{"compound": "Ba2RuZn4", "space_group": "I4/mmm", "method": "r²SCAN", "elastic modulus c11 [GPa]": 78.6, "elastic modulus c12 [GPa]": 29.9, "elastic modulus c13 [GPa]": 18.1, "elastic modulus c33 [GPa]": 55.4, "elastic modulus c44 [GPa]": 5.2, "elastic modulus c66 [GPa]": 14.1}